Computed values

- ZnScO (zinc scandium oxide) (space group P-3, trigonal): DFT (r2SCAN) formation energy -2.23 eV per atom
- VO2(M2) (space group C2/m): r2SCAN+U formation energy -2.46 eV per atom; vs measured: VO2 (alpha, monoclinic, P21/c): formation enthalpy = -717.6 kJ/mol, or -2.479 eV/atom (298 K)
- Al2VO4 (space group I-42d): hybrid DFT (HSE06) formation energy -2.94 eV per atom
- Bi2GaSnTe6 (bismuth gallium tin telluride) (space group P2_1/m, monoclinic): r2SCAN+rVV10 formation energy -0.27 eV per atom
- CoIn2Te4 (cobalt indium telluride) (space group P-3m1, trigonal): r2SCAN+rVV10 formation energy -0.27 eV per atom
- Pb2ZrO5 (lead zirconium oxide) (space group P2_1/c, monoclinic): r2SCAN+rVV10 formation energy -2.11 eV per atom
- SrYSnSb3 (strontium yttrium tin antimonide) (space group P3m1, trigonal): DFT (r2SCAN) formation energy -0.85 eV per atom
- Fe5B12N12Se5 (space group P-1, triclinic): DFT (r2SCAN) formation energy -1.07 eV per atom